Computed values

At the DFT (r2SCAN) level, ScPt2Si3 [C2/m] shows a formation energy per atom of -0.84 eV atom⁻¹.
According to DFT (r2SCAN), LiNiPt2 [Cmmm] has a formation energy per atom of -0.39 eV atom⁻¹.
According to r2SCAN+U, BiCo3O8 [C2/m] has a formation energy per atom of -0.87 eV atom⁻¹.
According to DFT (r2SCAN), Ti2Ta4Al3C3 [C2/c] has a formation energy per atom of -0.70 eV atom⁻¹.
At the DFT (r2SCAN) level, Ni5Ga2Ge [I4/mmm] shows a formation energy per atom of -0.26 eV atom⁻¹.
At the DFT (r2SCAN) level, PdAu6Zn8 [R-3] shows a formation energy per atom of -0.20 eV atom⁻¹.
At the DFT (r2SCAN) level, LaSc7 [Fm-3m] shows a formation energy per atom of 0.10 eV atom⁻¹.
At the DFT (r2SCAN) level, V4FeRu [P4/mmm] shows a formation energy per atom of -0.23 eV atom⁻¹.
At the DFT (r2SCAN) level, Sc6CuIn3 [P2_1/m] shows a formation energy per atom of -0.38 eV atom⁻¹.
At the DFT (r2SCAN) level, Y2MgAl [Fm-3m] shows a formation energy per atom of -0.32 eV atom⁻¹.
At the DFT (r2SCAN) level, Na2GeSiS4 [Pmn2_1] shows a formation energy per atom of -0.91 eV atom⁻¹.
According to r2SCAN+rVV10, LiCeBr5 [C2/c] has a formation energy per atom of -1.68 eV atom⁻¹.
According to DFT (r2SCAN), Ca2MgRh2Sn3 [Cm] has a formation energy per atom of -0.67 eV atom⁻¹.
At the r2SCAN+rVV10 level, Na3PaNp2Se6 [C2/m] shows a formation energy per atom of -1.65 eV atom⁻¹.
According to DFT (r2SCAN), SrPt [Cmcm] has a formation energy per atom of -0.87 eV atom⁻¹.
At the DFT (r2SCAN) level, ScRh4ZnAl2 [P4/mmm] shows a formation energy per atom of -1.02 eV atom⁻¹.